Task: estimate the r2SCAN result for TaIrSi (#62) (r2SCAN cell and atomic positions, with c > a > b).
Answer: average Fermi velocity 3.65 ×10⁵ m/s

Task: estimate the PBEsol result for L12 Al3Li (DFT-r2SCAN optimised crystal structure).
Answer: average Fermi velocity 12.4 ×10⁵ m/s

Q: What does HSE06 give for Y3Zn11 (Immm) (r2SCAN structure, axes a < b < c)?
A: The average Fermi velocity is 6.53 ×10⁵ m/s.

Q: What does r2SCAN give for Ni2HfSb (P63/mmc) (r2SCAN structure)?
A: The average Fermi velocity is 3.54 ×10⁵ m/s.

Q: What does r2SCAN with spin–orbit coupling give for AuCd-type MoPt (r2SCAN cell and atomic positions, with c > a > b)?
A: The average Fermi velocity is 5.17 ×10⁵ m/s.

Task: estimate the LAK result for CaCu4In (#216) (DFT-r2SCAN optimised crystal structure).
Answer: average Fermi velocity 6.14 ×10⁵ m/s

Task: estimate the PBEsol result for CaAuSn (Imm2) (r2SCAN structure, axes a < b < c).
Answer: average Fermi velocity 6.32 ×10⁵ m/s

Q: What does HSE06 give for Y2B3C2 (#65) (structure optimized with r2SCAN, axes chosen so that b > c > a)?
A: The average Fermi velocity is 6.88 ×10⁵ m/s.

Q: What does PBEsol give for Li2LaTa2O7 (#139) (DFT-r2SCAN optimised crystal structure)?
A: The average Fermi velocity is 5.05 ×10⁵ m/s.

Q: What does LAK give for SrRu2As2 (I4/mmm) (r2SCAN structure)?
A: The average Fermi velocity is 5.71 ×10⁵ m/s.

Task: estimate the PBEsol result for La3Ni4Ga2 (#12) (structure optimized with r2SCAN, axes chosen so that a > c > b).
Answer: average Fermi velocity 2.94 ×10⁵ m/s

Task: estimate the r2SCAN result for SrZn5 (#191) (DFT-r2SCAN optimised crystal structure).
Answer: average Fermi velocity 9.18 ×10⁵ m/s